With DFT-PBEsol, we obtain for In6GaAlN6Sb2 [#8] (lattice parameters set to AlGaIn6N6As2 values) a calculated band gap of 0.00 eV. With LDA+SOC, we obtain for V2Mo2SeTe7 [P3m1] a calculated band gap of 0.00 eV. Calculations on LiAgAl2Sn2Se8 [Imm2] (+1% uniaxial strain along [001]) with HSE12s yield a calculated band gap of 0.83 eV. Calculations on ScBi2SbTe6 [#6] with DFT-HSE06 yield a calculated band gap of 1.02 eV.